DFT results

molybdenum iron boride (MoFe2B4) (No. 71), (001)-oriented surface, 18.8 Å film; r2SCAN; N(E) within ~0.2 eV of E_F 0.372 states/eV per atom; spin polarisation near the Fermi level -42.14 %; largest local spin magnetic moment μ_spin 2.096 μ_B
scandium iron chloride (ScFeCl6) (No. 146), freestanding sheet, 2 layers; PBEsol; total magnetic moment per atom 0.62 Bohr magnetons per atom
LiCuClBr (P3m1), (11-20) surface, 9.7 Å film; WC; conduction band minimum below the vacuum level 2.66 eV
In4As3P (P-43m); PBE; cell length a 6.129 Å